Compound  Space group  System  Functional  Remark  Result
MnFe4Pt4Ni  P4mm  Au substituting for Pt (site 3 of 4), 12.5% Au  r²SCAN  not the ground state  cell length a 2.737 Å; unit cell dimension c 18.29 Å; ⟨d_NN⟩ (dopant site, 12-fold coordination) 2.737 Å; atomic volume change ΔΩ/Ω_0 0.755 %
BeCuS2  P-4m2  -  PBEsol+DMFT  -  largest long-lived d-shell local moment in the paramagnetic state 0.035 μB; largest equal-time local magnetic moment of any d shell 0.495 μB; mass enhancement factor 1.026